When an iridium dopant on a cobalt site in CoTi₄ (space group I4/m, no. 87) (1 in 5) is calculated with SevenNet-l3i5 (machine-learned potential), the substitutional energy is -1.12 eV.
When an arsenic dopant on a bismuth site in BiPSc₂ (space group P6₃/mmc, no. 194) (1 in 8) is calculated with DFT (r2SCAN), the substitutional energy is -1.23 eV.
When an iron dopant on a palladium site (site 3 of 4) in In₂NiPd₉ (space group P4/mmm, no. 123) (1 in 18) is calculated with DFT (r2SCAN) (remark: doubtful: it includes the strain energy of another functional's geometry), the substitutional energy is 0.67 eV.
We ran DFT (PBEsol) on a tellurium dopant on a phosphorus site (next to 3 Al and 1 In) in AlAs₄In₅P₂ (space group P3m1, no. 156) (1 in 8) (remark: doubtful) and found that its substitutional energy is 0.23 eV.
We ran DFT (r2SCAN) on a carbon dopant on a germanium site (site 2 of 3) in Ge₃Si₇Sn₂ (space group Pm, no. 6) (1 in 6) and found that its substitutional energy is 1.94 eV.
We ran MS-B86bl on an arsenic dopant on a tellurium site (site 3 of 3) in Mo₄S₂Se₃Te₃ (space group P1, no. 1) (1 in 6) (remark: doubtful: it includes the strain energy of another functional's geometry) and found that its substitutional energy is 0.86 eV.
When a zirconium dopant on a hafnium site in Ge₂Hf (space group C2/c, no. 15) (1 in 10) is calculated with optPBE-vdW (remark: doubtful: it includes the strain energy of another functional's geometry), the substitutional energy is -0.43 eV.
When Mo substituting for In in YInO3 (space group P63cm) (1 in 6) is calculated with r²SCAN+D3(BJ), the substitutional energy is 1.49 eV.
When a silicon dopant on a tin site in Ge₅Sn (space group P2₁/m, no. 11) (1 in 8) is calculated with DFT (LDA) (remark: doubtful: it includes the strain energy of another functional's geometry), the substitutional energy is -0.12 eV.
When an iridium dopant on a gallium site in CGaV₂ MAX phase (1 in 8) is calculated with DFT (PBEsol), the substitutional energy is 0.54 eV.
We ran DFT (r2SCAN) on a tantalum dopant on a selenium site in CuO₄Se (space group C2/c, no. 15) (1 in 6) and found that its substitutional energy is -5.85 eV.
When a scandium dopant on a hafnium site in vacancy-ordered double perovskite Cl₆HfRb₂ (space group Fm3̄m, no. 225) (1 in 4) is calculated with DFT (PBEsol), the substitutional energy is 1.87 eV.
When a cadmium dopant on a zinc site in chalcopyrite Sb₂SnZn (1 in 8) is calculated with hybrid DFT (HSE06) (remark: doubtful: it includes the strain energy of another functional's geometry), the substitutional energy is 0.18 eV.
We ran DFT (r2SCAN) on a rhodium dopant on a palladium site (next to 6 Cu and 8 Pd) in Cu₄GaPd₇ (space group P3̄m1, no. 164) (1 in 21) and found that its substitutional energy is 0.81 eV.
When a phosphorus dopant on a nitrogen site (next to 6 Mo) in CMo₆N₃Ti₂ (space group C2, no. 5) (1 in 9) is calculated with DFT (PBEsol), the substitutional energy is 2.86 eV.
When a hafnium dopant on a calcium site in cubic CaF₂ (1 in 8) is calculated with DFT (r2SCAN), the substitutional energy is 5.42 eV.